First-principles data

r2SCAN run on fcc Cu Σ9 (221)[11̄0] symmetrical tilt grain boundary with In impurity, substitutional at a Cu site 1.6 Å from the GB plane, one solute per 0.77 nm² (remark: this method missed its lab check) finished: segregation energy from a substitutional site in bulk Cu (negative if bound) = -0.31 eV
r2SCAN run on tin at the coincidence-site-lattice interface between copper (111) and tantalum-terminated rock-salt TaN(111), area per solute 0.72 nm², supercell with 13:9 surface cells, rotation angle 13.9°, in-plane strains in TaN of -2.3% and -2.3% (remark: not checked against measurements; an idealized interface, with no sites tried inside the TaN; the partner has distorted) finished: segregation energy from a substitutional site in bulk Cu (negative if bound) (most stable site) = -0.32 eV
RPBE run on Ag at the coincidence interface of Cu(111) with Ti-terminated TiN(111), one solute atom per 0.66 nm², matched at 4:3 surface cells, rotated by 30°, TiN strained by -2.4% and -2.4% (remark: not checked against measurements; an idealized interface, with no sites tried inside the TiN) finished: segregation energy from a substitutional site in bulk Cu (negative if bound) (most stable site) = -0.10 eV